DFT results

Within LAK ΔSCF on r2SCAN geometries, the metal atom (of those within 4 Å) whose 1s level changes most at interstitial H (charge +1) in amorphous InGaZnO₄ with a low mass density of 5.24 g cm⁻³ (remark: not checked against measurements; a learned potential made the glass; without the cell's charged background, about 0.2 eV higher per unit of positive charge; some sites aren't minima in HSE06) is found to have a mean shift in Ga 2p core-electron binding energy (ΔCEBE) across 11 sites where the atom is gallium, measured from that element's average in the defect-free film of 0.26 eV, a minimum Ga 2p core-level shift (CLS) across 11 Ga sites, referenced to the mean Ga binding energy in the defect-free film of -0.04 eV and an E_b(Ga 2p, highest of 11 Ga sites) − E_b(Ga 2p, defect-free film mean) of 0.67 eV.